According to PET-MAD-S 1.6 (machine-learned potential), orthorhombic Mo3Ge4Si2 in C222, orthorhombic has a bulk modulus of 165 GPa.
According to DFT (PBEsol), orthorhombic Nb3Ru2Mo in Amm2, orthorhombic has a bulk modulus of 236 GPa.
At the PET-OMAD-S (machine-learned potential) level, orthorhombic NbMo7 in Cmmm, orthorhombic shows a bulk modulus of 246 GPa.
According to PET-OMat-S (machine-learned potential), tetragonal TiPtRu2 in P4/mmm, tetragonal has a bulk modulus of 238 GPa.